Simulation summary

At the DFT (r2SCAN) level, Eu3Pd2 (R-3) shows an absorption of a small sphere in water (400 to 700 nm) of 23 μm²/μm³ and an absorption of a small sphere in water (700 to 1350 nm) of 6.4 μm²/μm³.